1. GaAl3O6 [R3], no spin: DFT-r2SCAN atomic volume 8.8 Å³ per atom
2. CoAl₃O₆ [R32, No. 155]: DFT-HSE06 calculated band-gap energy 4.48 eV
3. CaSmCoRuSi2 [P4/nmm]: DFT-r2SCAN (remark: 4f moments left out) net magnetic moment μ 0.21 μ_B/atom
4. Ti₇Ru₄Os₅Sb₄ [R3m, No. 160]: DFT-r2SCAN net magnetic moment μ 0.00 μ_B/atom
5. Nb₂VS₄ [Pmma, No. 51]: DFT-r2SCAN modulus of rigidity 78 GPa, Young's modulus E 188 GPa
6. Li₂CrVO₄ [P4₁22, No. 91]: a test of r2SCAN+U's magnetic order (no splitting calculated) (remark: not an altermagnet) mean altermagnetic spin-splitting energy calculated with the HSE06 hybrid functional 0.000 eV
7. CoPd₇As₂ [I4/mmm, No. 139]: DFT-PBEsol maximum local magnetic moment 2.20 Bohr magnetons, saturation magnetization 0.00 T, abs(P(EF)) 0.00 %, ferromagnetic stabilization energy relative to the lowest competing magnetic order -16 meV per magnetic atom
8. antifluorite Be₂Si: DFT-r2SCAN atomic volume 12.3 Å³ per atom
9. IrCuZn3 [Cmmm], (100) surface: DFT-r2SCAN workfunction 4.02 eV
10. BaTi₈O₁₆ [C2/c, No. 15]: r2SCAN+U modulus of rigidity 43 GPa, Young's modulus E 117 GPa
11. Hf3Mn2GaN [Fd-3m]: DFT-PBEsol (remark: the magnetic order is undecided) net magnetic moment μ 0.36 μ_B/atom
12. La₃Nb₂Ge₂ [P4/nmm, No. 129]: DFT-r2SCAN formation energy -0.56 eV/atom
13. FePd₆Pt [Fm3̄m, No. 225], (110) facet: DFT-r2SCAN surface energy 1.83 J/m^2
14. ZnSiN2 [I-42d]: derived from VASP (r2SCAN) and from the RPA on formation and cohesion (on r2SCAN's orbitals) RPA–DFT formation energy discrepancy 0.03 eV/atom
15. alpha-dirhodium trioxide: r2SCAN+U+rVV10 atomic volume 10.5 Å³ per atom
16. olivine-type beryllium aluminium oxide: DFT-HSE06 calculated direct band gap 8.40 eV [observed: band gap = 9.0 eV (approximate value)]
17. Ga₂Ge₂Te [I4₁/amd, No. 141], (105) facet: DFT-r2SCAN surface energy 0.78 J/m^2
18. FeIn₂SiSe₆ [P4̄, No. 81]: r2SCAN+rVV10 net magnetic moment μ 0.00 μ_B/atom
19. Be₅SiB₂C [I4̄m2, No. 119]: DFT-r2SCAN formation energy -0.08 eV/atom
20. lithium iron dioxide [Pmmn, No. 59]: r2SCAN+U ρ_calc 4.35 g/cm3, energy above the convex hull of competing phases 22 meV/atom [observed: LiFeO2 (cubic, Fm-3m): density = 4.368 g/cm³ (single crystal)]
21. BaHf₅Sn₃ [P4/mmm, No. 123]: DFT-r2SCAN (remark: the magnetic order is undecided) maximum local magnetic moment 0.06 Bohr magnetons, saturation magnetization 0.03 T, abs(P(EF)) 23 %, ferromagnetic stabilization energy relative to the lowest competing magnetic order 3 meV per magnetic atom
22. ZnScO₂ [P3, No. 143]: DFT-r2SCAN formation energy -2.69 eV/atom
23. CsNa₂YBi₂ [P2/c, No. 13]: DFT-r2SCAN ρ_calc 4.86 g/cm3, energy above the convex hull of competing phases 27 meV/atom, atomization energy per atom 2.64 eV/atom
24. Sn₃₅Si₃₂Bi₁₀ [P3, No. 143], spin-unpolarized: DFT-r2SCAN calculated band-gap energy 0.00 eV
25. WSb2Se5 [P1]: r2SCAN+rVV10 ρ_calc 6.36 g/cm3, energy above the convex hull of competing phases 41 meV/atom, atomization energy per atom 3.81 eV/atom
26. Y₂UFe₆Ru₃B₆ [R3̄m, No. 166]: DFT-r2SCAN calculated band-gap energy 0.00 eV
27. NiGaSbS₄ [P3m1, No. 156]: r2SCAN+rVV10 (remark: the magnetic order is undecided) maximum local magnetic moment 1.38 Bohr magnetons, saturation magnetization 0.00 T, ferromagnetic stabilization energy relative to the lowest competing magnetic order -1 meV per magnetic atom
28. phosphorus(V) sulfide [R3, No. 146]: TASK calculated TASK lowest direct band gap minus fundamental band gap 0.03 eV
29. Fe8S7Cl [P4mm]: DFT-r2SCAN (remark: the magnetic order is undecided) maximum local magnetic moment 3.02 Bohr magnetons, saturation magnetization 0.02 T, abs(P(EF)) 20 %
30. WFeSi₂ [P6̄m2, No. 187]: DFT-r2SCAN maximum local magnetic moment 1.86 Bohr magnetons, saturation magnetization 0.39 T, abs(P(EF)) 16 %, ferromagnetic stabilization energy relative to the lowest competing magnetic order 8 meV per magnetic atom
31. HfCr2 [Fd-3m], double counting: fixed, bands: r2scan, kelvin: 600: r2SCAN+DMFT at 600 K with a fixed double counting, paramagnetic paramagnetic DMFT band gap 0.0 eV, DMFT mass enhancement 1.18, largest screened local moment along one axis from paramagnetic DMFT 0.08 Bohr magnetons
32. NaTiSe₂ [R3̄m, No. 166]: DFT-r2SCAN modulus of rigidity 34 GPa, Young's modulus E 83 GPa